Computed values

InCu₂Y₂ (P4/mbm) by PET-MAD-S 1.6 (machine-learned potential) => V/N 21.3 Å³/atom
Ir4NiCu (P3m1), on the lattice of Co4NiCu by r2SCAN meta-GGA => reflectance (589 nm) 73.96 %, n(589 nm) 2.683, k (589 nm) 5.258, n(193 nm) 1.173, k (193 nm) 2.528
Ni3Sb4 (C2/m), at 2.5 GPa by r2SCAN meta-GGA => V/N 18.2 Å³/atom
V2GaO6 (C2/m) by DFT (PBEsol) => V/N 10.4 Å³/atom
rock-salt tin(II) selenide (Fm3̄m), (111) plane strained biaxially by +0.75% by CHGNet 0.3.0 (machine-learned potential) => E_strain 0.096 meV per atom, ⟨σ∥⟩ (tension positive) 0.065 GPa
Hf₃Ge₂ (P4/mbm), under biaxial strain of -3.6% in the (001) plane, other dimensions fixed by r2SCAN meta-GGA => mean nearest-neighbour distance 2.611 Å, shortest Ge–neighbor distance in the first coordination shell 2.504 Å, maximum first-shell bond length around germanium 2.788 Å
Ni2Pd4Ge3 (Amm2), +2% biaxial strain in the (001) plane by DFT (PBEsol) => V/N 14.0 Å³/atom
GeSc₂S₂Te₂ (Imm2), +1.5% [010] uniaxial strain by DFT (PBEsol) => E_strain 2.375 meV per atom, uniaxial stress (tension positive) 2.052 GPa